Q: What does HSE06 hybrid DFT give for V3Ir5 in Amm2 (remark: without LO-TO splitting)?
A: The highest zone-center phonon is 286 cm-1.

Task: estimate the HSE06+D3 result for HBr phase III in Cmc21 (at 1.5 GPa) (remark: without LO-TO splitting).
Answer: highest zone-center phonon 2371 cm-1

Task: estimate the HSE06 hybrid DFT result for alpha-TiPd ((100) biaxial strain, ε∥ = +2.4%, ε⊥ = 0) (remark: without LO-TO splitting).
Answer: highest zone-center phonon 213 cm-1

Q: What does r2SCAN meta-GGA give for Li2CdSnBr6 in R3, #146 (remark: without LO-TO splitting)?
A: The highest zone-center phonon is 228 cm-1.

Q: What does optB88-vdW give for SrAgBi in P6_3/mmc, #194 (remark: without LO-TO splitting)?
A: The highest zone-center phonon is 139 cm-1.

Task: estimate the BLYP result for Heusler TaRu2Al in Fm-3m (remark: without LO-TO splitting).
Answer: highest zone-center phonon 263 cm-1

Task: estimate the DFT-LDA result for TiNbMo2 in Fm-3m, #225 (remark: without LO-TO splitting).
Answer: highest zone-center phonon 279 cm-1

Q: What does DFT (PBEsol) give for NiSn in P6_3/mmc, #194 (in the unit cell of IrSn) (remark: without LO-TO splitting)?
A: The highest zone-center phonon is 162 cm-1.

Q: What does HSE06 hybrid DFT give for NaAlTe2 in I-42d (on the lattice of AgAlTe2) (remark: without LO-TO splitting)?
A: The highest zone-center phonon is 353 cm-1.

Q: What does LDA+U give for PdO2 in R-3m, #166 (remark: without LO-TO splitting)?
A: The highest zone-center phonon is 590 cm-1.

Q: What does HSE06 hybrid DFT give for Cd3HgSe4 in I-42m (remark: without LO-TO splitting)?
A: The highest zone-center phonon is 187 cm-1.

Q: What does SevenNet-l3i5 (machine-learned potential) give for Zr4FePd in P4/mmm, #123 (remark: without LO-TO splitting)?
A: The highest zone-center phonon is 201 cm-1.

Q: What does PET-MAD-S 1.6 (machine-learned potential) give for In2Al2AsBi3 in R3m (remark: without LO-TO splitting)?
A: The highest zone-center phonon is 346 cm-1.

Task: estimate the r2SCAN meta-GGA result for CaAl2O4 in P2_1/m, #11 (uniaxial strain ∥ [100]: +2.4%) (remark: without LO-TO splitting).
Answer: highest zone-center phonon 767 cm-1

Q: What does optB88-vdW give for LiVS3 in Cm (remark: without LO-TO splitting)?
A: The highest zone-center phonon is 539 cm-1.

Task: estimate the r2SCAN meta-GGA result for Lu2Si2S7 in C2/m, #12 (remark: without LO-TO splitting).
Answer: highest zone-center phonon 536 cm-1

Task: estimate the DFT (PBEsol) result for NiAgCu3 in Imm2, #44 (-1.5% biaxial strain parallel to (001)) (remark: without LO-TO splitting).
Answer: highest zone-center phonon 269 cm-1

Q: What does PET-OMat-S (machine-learned potential) give for Pd3Zn2Al in Cmmm, #65 (remark: without LO-TO splitting)?
A: The highest zone-center phonon is 288 cm-1.

Q: What does HSE06 hybrid DFT give for RbCdCl3 in P6_3/mmc, #194 (-1.5% biaxial strain parallel to (10-10)) (remark: without LO-TO splitting)?
A: The highest zone-center phonon is 255 cm-1.

Q: What does DFT (PBEsol) give for ordered CuGa0.25Al0.75 in P4/mmm, #123 (remark: without LO-TO splitting)?
A: The highest zone-center phonon is 393 cm-1.

Q: What does HSE06 hybrid DFT give for Zr2Te3SeCl4 in Cm (+1.5% shear strain between [100] and [010]) (remark: without LO-TO splitting)?
A: The highest zone-center phonon is 287 cm-1.

Q: What does DFT (PBEsol) give for ZrWN in P31m, #157 (remark: without LO-TO splitting)?
A: The highest zone-center phonon is 627 cm-1.

Q: What does DFT (PBEsol) give for Cu2Ag2Al in I4/mmm (remark: without LO-TO splitting)?
A: The highest zone-center phonon is 283 cm-1.

Task: estimate the optB88-vdW result for Sc2AsTe in P6_3/mmc, #194 (-3% biaxial strain parallel to (0001)) (remark: without LO-TO splitting).
Answer: highest zone-center phonon 272 cm-1

Task: estimate the r2SCAN meta-GGA result for V5Pt in Cmmm, #65 (remark: without LO-TO splitting).
Answer: highest zone-center phonon 299 cm-1

Q: What does DFT (PBEsol) give for Ti4PtZn in Cmmm, #65 (in the unit cell of Hf4PtZn) (remark: without LO-TO splitting)?
A: The highest zone-center phonon is 211 cm-1.

Task: estimate the DFT (PBEsol) result for InAl3Sb2P2 in P3m1, #156 (remark: without LO-TO splitting).
Answer: highest zone-center phonon 429 cm-1

Q: What does DFT (PBEsol) give for LiZrRhPb in F-43m, #216 (remark: without LO-TO splitting)?
A: The highest zone-center phonon is 370 cm-1.

Q: What does PET-OMat-S (machine-learned potential) give for BaSrSnGe in Amm2 (remark: without LO-TO splitting)?
A: The highest zone-center phonon is 163 cm-1.

Task: estimate the r2SCAN meta-GGA result for Al2TaC3 in P-3m1 (remark: without LO-TO splitting).
Answer: highest zone-center phonon 684 cm-1

Task: estimate the HSE06 hybrid DFT result for A15 Nb3Ir (+0.5% biaxial strain parallel to (001)) (remark: without LO-TO splitting).
Answer: highest zone-center phonon 331 cm-1

Task: estimate the PET-OMat-S (machine-learned potential) result for MgTiPdIn in P4mm, #99 (remark: without LO-TO splitting).
Answer: highest zone-center phonon 238 cm-1